Calculated properties

Task: estimate the PBEsol+DMFT result for a (001)-oriented film of HfCrP (thickness t ≈ 8 Å).
Answer: largest lasting moment of a d shell in the paramagnet 0.442 μB, largest instantaneous moment of a d shell 2.069 μB and mass enhancement of the quasiparticles 1.302

Task: estimate the PBEsol+DMFT result for orthorhombic La₂PdPtPAsO₂ in Pmm2, #25.
Answer: largest lasting moment of a d shell in the paramagnet 0.031 μB, largest instantaneous moment of a d shell 0.783 μB and mass enhancement of the quasiparticles 1.010

Q: What does PBEsol+DMFT give for triclinic TiNb₂Mo₆(010) surface in P1̄, #2 (d_slab = 13.3 Å)?
A: The largest lasting moment of a d shell in the paramagnet is 0.139 μB, the largest instantaneous moment of a d shell is 1.807 μB and the mass enhancement of the quasiparticles is 1.124.

Task: estimate the PBEsol+DMFT result for pseudobrookite-type Sc₂TiO₅(001) surface (d_slab = 20.0 Å).
Answer: largest lasting moment of a d shell in the paramagnet 0.000 μB and largest instantaneous moment of a d shell 1.191 μB

Q: What does PBEsol+DMFT give for orthorhombic Ru₅Ni₅IrCo in Imm2, #44?
A: The largest lasting moment of a d shell in the paramagnet is 1.086 μB, the largest instantaneous moment of a d shell is 1.711 μB and the mass enhancement of the quasiparticles is 1.729.

Q: What does PBEsol+DMFT give for orthorhombic CsFe₂Se₃(110) surface in Cmcm, #63 (d_slab = 14.8 Å)?
A: The largest lasting moment of a d shell in the paramagnet is 1.187 μB and the largest instantaneous moment of a d shell is 2.096 μB.

Q: What does PBEsol+DMFT give for rhombohedral Co₃Al₄(112̄0) surface in R3m, #160 (d_slab = 5.4 Å)?
A: The largest lasting moment of a d shell in the paramagnet is 1.028 μB, the largest instantaneous moment of a d shell is 1.633 μB and the mass enhancement of the quasiparticles is 2.341.

Task: estimate the PBEsol+DMFT result for cubic ScCoPdAl in F4̄3m, #216.
Answer: largest lasting moment of a d shell in the paramagnet 0.500 μB, largest instantaneous moment of a d shell 1.466 μB and mass enhancement of the quasiparticles 1.599

Task: estimate the PBEsol+DMFT result for Zr_V in triclinic CrV₂S₄ in P1̄, #2 (1-in-8 replacement).
Answer: largest lasting moment of a d shell in the paramagnet 2.871 μB and largest instantaneous moment of a d shell 3.190 μB

Task: estimate the PBEsol+DMFT result for orthorhombic Ru₂PtCuAl₂ in Cmmm, #65.
Answer: largest lasting moment of a d shell in the paramagnet 0.174 μB, largest instantaneous moment of a d shell 1.425 μB and mass enhancement of the quasiparticles 1.208

Q: What does PBEsol+DMFT give for LaMn3Ge2 in P63/mmc?
A: The largest lasting moment of a d shell in the paramagnet is 3.559 μB and the largest instantaneous moment of a d shell is 3.714 μB.

Task: estimate the PBEsol+DMFT result for Na_Pt in Cu3Au-type VPt₃ (1-in-24 replacement).
Answer: largest lasting moment of a d shell in the paramagnet 1.459 μB and largest instantaneous moment of a d shell 2.274 μB

Task: estimate the PBEsol+DMFT result for V_Nb⁰ (14-fold site) in monoclinic Nb₆CP₂ in C2/m, #12 (27 atoms/cell).
Answer: largest lasting moment of a d shell in the paramagnet 0.104 μB and largest instantaneous moment of a d shell 1.736 μB

Task: estimate the PBEsol+DMFT result for Zn_As in orthorhombic Pt₅NiAs in Pmmm, #47 (1-in-4 replacement).
Answer: largest lasting moment of a d shell in the paramagnet 0.516 μB and largest instantaneous moment of a d shell 1.064 μB

Task: estimate the PBEsol+DMFT result for Pt substituting for Cu (site 2 of 3) in Co3Ag2Cu3 in P3m1 (16.7% Pt).
Answer: largest lasting moment of a d shell in the paramagnet 1.342 μB and largest instantaneous moment of a d shell 1.792 μB

Q: What does PBEsol+DMFT give for hexagonal MnNiSn in P6₃/mmc, #194?
A: The largest lasting moment of a d shell in the paramagnet is 3.411 μB and the largest instantaneous moment of a d shell is 3.578 μB.

Q: What does PBEsol+DMFT give for Cu_Cr in hexagonal CrSnO₂ in P6₃/mmc, #194 (1-in-8 replacement)?
A: The largest lasting moment of a d shell in the paramagnet is 2.941 μB and the largest instantaneous moment of a d shell is 3.083 μB.

Task: estimate the PBEsol+DMFT result for rhombohedral GdCuO₃ in R3̄c, #167.
Answer: largest lasting moment of a d shell in the paramagnet 0.115 μB and largest instantaneous moment of a d shell 0.947 μB

Q: What does PBEsol+DMFT give for Mo substituting for V (site 2 of 3) in V5S8 in C2/m (1 in 10)?
A: The largest lasting moment of a d shell in the paramagnet is 2.136 μB and the largest instantaneous moment of a d shell is 2.511 μB.

Task: estimate the PBEsol+DMFT result for Ru2Co3NiAl6 in Pmmm.
Answer: largest lasting moment of a d shell in the paramagnet 0.213 μB and largest instantaneous moment of a d shell 1.339 μB

Task: estimate the PBEsol+DMFT result for trigonal Zr₆FeSi₂ in P31m, #157.
Answer: largest lasting moment of a d shell in the paramagnet 0.284 μB and largest instantaneous moment of a d shell 1.783 μB

Q: What does PBEsol+DMFT give for monoclinic MoBrCl₃ in C2/m, #12?
A: The largest lasting moment of a d shell in the paramagnet is 0.636 μB, the largest instantaneous moment of a d shell is 1.786 μB and the mass enhancement of the quasiparticles is 1.451.

Q: What does PBEsol+DMFT give for triclinic La₃NiInSbS₆ in P1, #1 (well-separated dopants)?
A: The largest lasting moment of a d shell in the paramagnet is 0.300 μB and the largest instantaneous moment of a d shell is 1.027 μB.

Task: estimate the PBEsol+DMFT result for trigonal CoCu₂Al₃(112̄0) surface in P3m1, #156 (d_slab = 6.8 Å).
Answer: largest lasting moment of a d shell in the paramagnet 0.791 μB, largest instantaneous moment of a d shell 1.496 μB and mass enhancement of the quasiparticles 1.824

Q: What does PBEsol+DMFT give for Os substituting for Ru in RuRh5Ni2 in I4/mmm (1 in 4)?
A: The largest lasting moment of a d shell in the paramagnet is 0.433 μB and the largest instantaneous moment of a d shell is 1.660 μB.

Task: estimate the PBEsol+DMFT result for monoclinic ordered Mo₀.₅W₀.₅SSe in P2/m, #10.
Answer: largest lasting moment of a d shell in the paramagnet 0.000 μB and largest instantaneous moment of a d shell 1.728 μB

Q: What does PBEsol+DMFT give for P substituting for C (site 3 of 3) in Ti4Cr2C3N3 in P3m1 (1 in 12)?
A: The largest lasting moment of a d shell in the paramagnet is 2.318 μB and the largest instantaneous moment of a d shell is 2.780 μB.

Q: What does PBEsol+DMFT give for hexagonal CoIn in P6/mmm, #191?
A: The largest lasting moment of a d shell in the paramagnet is 0.667 μB and the largest instantaneous moment of a d shell is 1.501 μB.

Task: estimate the PBEsol+DMFT result for the (110) surface of ScTiCo2 in P4/mmm (6.3 Å film).
Answer: largest lasting moment of a d shell in the paramagnet 0.254 μB, largest instantaneous moment of a d shell 1.643 μB and mass enhancement of the quasiparticles 1.372

Task: estimate the PBEsol+DMFT result for Hf substituting for W in W2Fe3Si in P63/mmc (8.33% Hf).
Answer: largest lasting moment of a d shell in the paramagnet 0.824 μB and largest instantaneous moment of a d shell 1.899 μB

Q: What does PBEsol+DMFT give for hexagonal ZrFe₃B₂ in P6/mmm, #191?
A: The largest lasting moment of a d shell in the paramagnet is 0.524 μB and the largest instantaneous moment of a d shell is 1.793 μB.

Task: estimate the PBEsol+DMFT result for Vac_W⁰ (site 1 of 2) in orthorhombic W₂MoVSe₈ in Pmm2, #25 (24 atoms/cell).
Answer: largest lasting moment of a d shell in the paramagnet 0.396 μB and largest instantaneous moment of a d shell 1.855 μB